Computed values

With r2SCAN, we obtain for WIr2 in Cmcm an E_form of -0.34 eV/atom.
Calculations on Zr4PdAg in Cmmm with r2SCAN yield an average Bader charge of Pd of -1.47 e and an average Bader charge of Ag of -1.13 e.
With r2SCAN, we obtain for BaIr12B6 in R-3m an Im ε_inter at ħω = 0.5 eV of 82, an Im ε_inter at ħω = 0.75 eV of 47, an Im ε_inter at ħω = 1 eV of 28, an Im ε_inter at ħω = 1.25 eV of 29, an Im ε_inter at ħω = 1.5 eV of 32 and an Im ε_inter at ħω = 2 eV of 25.
With r2SCAN, we obtain for Y2ZnAs in Amm2 a V/N of 22.8 Å³ per atom.
Calculations on WFe5Si4 in P4/mmm with r2SCAN yield a bulk modulus B0 of 243 GPa.
Calculations on Tl3Bi2ScS6 in C2/m with r2SCAN+rVV10 yield a V/N of 25.5 Å³ per atom.
With r2SCAN+U+rVV10, we obtain for CoSeO4·5H2O in P-1 a spontaneous magnetization of 0.19 T.
Calculations on Eu3Sc2Sb3O14 in Cm with r2SCAN yield a DOS(EF) (with SOC) of 0.66 per eV per atom.
With r2SCAN, we obtain for Y5Rh2Ir in Pbam an orbital-resolved DOS at EF for Y 4d (eV⁻¹ per Y atom) of 0.53, an orbital-resolved DOS at EF for Rh 4d (eV⁻¹ per Rh atom) of 0.20 and an orbital-resolved DOS at EF for Ir 5d (eV⁻¹ per Ir atom) of 0.078.
Calculations on 99Ru Mössbauer spectroscopy of PaRuPH in P4/nmm with r2SCAN yield a δIS (Ru, rel. to Ru metal) of -0.39 mm/s, a Mössbauer quadrupole coupling of ruthenium of -0.07 mm/s, an electric field gradient (EFG) Vzz at ruthenium nuclei of -0.93 ×10²¹ V/m² and a η of the EFG at Ru of 0.00.
With r2SCAN+rVV10, we obtain for Sb4O5F2 in P2_1/c a number of electrons in occupied 2p states per F atom of 5.6 and a fluorine 2p band centre (filled states only, valence band top at zero) of -3.94 eV.
Calculations on TaNbNiPt in P4mm with r2SCAN yield an average Bader charge of Ta of 0.90 e, an average Bader charge of Nb of 0.84 e, an average Bader charge of Ni of -0.49 e and an average Bader charge of Pt of -1.26 e.